Calculated properties

Task: estimate the DFT (PBE) result for CuAg₇Cd₄ [P3̄m1, No. 164].
Answer: ρ_calc 9.087 g/cm³, avg. NN distance rNN 2.785 Å, lattice parameter along the a axis 5.617 Å, c 8.481 Å, average distance between Cu and its 6 nearest neighbours 2.614 Å and average distance between Ag and its 6 nearest neighbours 2.769 Å

Task: estimate the DFT (PBE) result for BaSrHf₂O₆ [Fm3̄m, No. 225].
Answer: ρ_calc 7.675 g/cm³, avg. NN distance rNN 2.266 Å, lattice parameter along the a axis 8.371 Å and average distance between Hf and its 6 nearest neighbours 2.093 Å